DFT (r2SCAN) gives tetragonal ordered Hf0.75Ti0.25O2 (#121) a formation energy per atom of -3.65 eV per atom. PET-OMAD-S (machine-learned potential) predicts that trigonal Sn2SiGe3 (#156) has a formation energy per atom of 0.08 eV per atom. rev-vdW-DF2 gives hexagonal PI3 (#173) a formation energy per atom of -0.37 eV per atom. Measurements on it find a formation enthalpy of -45.61 kJ/mol (298 K). PET-OMat-S (machine-learned potential) gives monoclinic In2Ga2PAs3 (#6) a formation energy per atom of -0.27 eV per atom.